At the r2SCAN meta-GGA level, interstitial He in HfTi5C4 in C2/m shows a binding energy of one added He atom of -2.22 eV, a volume that one added He atom takes up of 3.7 Å³ and a change of the cell's net moment with one He atom added of 0.00 μB.

At the RPBE level, Ni3Si4 in C2/m (remark: −0.65 eV and −1.18 eV on other faces) shows an adsorption energy of S by RPBE of -0.84 eV.